First-principles data

Calculations on monoclinic In<sub>3</sub>GaTe<sub>2</sub>S<sub>2</sub> in Cm with rVV10 yield an average volume per atom of 31.6 Å³ per atom. With HSEsol, we obtain for tetragonal HfIr in P4/mmm an average volume per atom of 16.9 Å³ per atom. With r2SCAN, we obtain for tetragonal AgCuAl<sub>2</sub>Te<sub>4</sub> in I-42m an average volume per atom of 28.9 Å³ per atom. Calculations on rhombohedral Y<sub>4</sub>AuZn<sub>2</sub>Al in R-3m with PBEsol yield a density of states within about 0.2 eV of the Fermi energy of 0.726 states/eV per atom, a Hill-averaged shear modulus G<sub>H</sub> of 35.52 GPa, an E<sub>VRH</sub> of 91.90 GPa, a single-crystal elastic constant C11 of 129.0 GPa, a single-crystal elastic constant C12 of 49.97 GPa and a single-crystal elastic constant C13 of 42.22 GPa.